Computed values

According to PBE, HfSnSi2O8 [P1, No. 1] has an energy of mixing from HfSi3O8 and HfSn3O8 in the C2 structure of 7.915 meV/atom.